{"formula": "orthorhombic Lu7CsSe11", "sg": "Cmce, orthorhombic", "xc": "optB88-vdW", "heat of formation [eV atom⁻¹]": -1.9}
{"formula": "cubic yttrium oxide", "xc": "MS2", "heat of formation [eV atom⁻¹]": -3.7, "experimental value": "formation enthalpy = -1906.7 kJ/mol"}
{"formula": "CsPbI2Br", "sg": "Pnma", "xc": "revTPSS", "heat of formation [eV atom⁻¹]": -1.2}
{"formula": "chalcopyrite AgAlS2", "sg": "I-42d", "xc": "r2SCAN+rVV10", "heat of formation [eV atom⁻¹]": -0.9}